Simulation summary

When the first transition state in the aqueous cleavage of the Ti-O bond of Ti(OH)3-OSi(OH)3 (a cluster model of a silicate of Ti) by H2O2 (keeping its O-O bond) (3 further explicit waters, etchant at 1 mol/L, a path on which the metal first binds the new group; at this point: Ti-O forms) is calculated with ωB97M-V/SMD//B3LYP-D4, the Wiberg bond index of the Ti–O bond to the leaving group is 0.20, the IAO net charge q(Ti) of the central atom is 1.52 e, the IAO charge on the leaving O is -0.89 e and the bond order (Wiberg) of the nascent Ti–O bond is 0.05. We ran ωB97M-V/SMD//B3LYP-D4 on the 2nd intermediate in Ti-O cleavage with H$_2$PO$_4$⁻(aq) as the etching species and the Ti(OH)$_3$-OTi(OH)$_3$ cluster standing in for TiO$_2$ (3 further explicit waters, etchant at 1 mol/L, a path on which the metal first binds the new group; at this point: with the bond whole and a new group other than water on the metal) and found that its Wiberg bond index of the Ti–O bond to the leaving group is 0.89, its IAO net charge q(Ti) of the central atom is 1.45 e and its IAO charge on the leaving O is -0.73 e.